First-principles data

the product complex of the gas-phase protolysis Co(CH2CHCH2)(CO)3 + CH3CH(CH3)OH → Co(CH3CH(CH3)O)(CO)3 + CH3CHCH2 (singlet) was studied in ωB97X-V, where its interatomic distance R(Co-C) for the bond cleaved during the reaction equals 2.12 Å, its Mayer bond order of the reaction's scissile Co–C bond equals 1.09, its interatomic distance R(H-O) for the bond cleaved during the reaction equals 2.35 Å, its Mayer bond order of the reaction's scissile H–O bond equals 0.00, its distance between the Co and O atoms that become bonded in the reaction equals 1.90 Å and its Co-O MBO (bond formed on reaction) equals 0.72.

Within ωB97X-D3(BJ), the gas-phase protolysis Co(EtCp)2 + N2H4 → Co(NH2NH)(EtCp) + EtCpH (EtCpH: 1-ethylcyclopentadiene) is found to have a length of the reacting Co–C bond in the first reactant of 2.08 Å, a Mayer bond order (MBO) of the reactive Co–C bond in the first reactant of 2.16, a Hirshfeld charge of Co in the first reactant of 0.11 e, a length of the reacting H–N bond in the second reactant of 1.02 Å and a Mayer's bond order for the reacting hydrogen-nitrogen bond in the second-listed reactant of 0.99.

the protolytic ligand substitution of Co(CH2CHCH2)(CO)3(g) with (CH3)2NNH2(g) that produces Co(CH3N(CH3)NH)(CO)3(g) and releases CH3CHCH2(g) was studied in ωB97X-D3(BJ), where its length of the reacting Co–C bond in the first reactant equals 1.99 Å, its Mayer bond order (MBO) of the reactive Co–C bond in the first reactant equals 1.93, its Hirshfeld charge of Co in the first reactant equals -0.02 e, its length of the reacting H–N bond in the second reactant equals 1.01 Å and its Mayer's bond order for the reacting hydrogen-nitrogen bond in the second-listed reactant equals 0.99.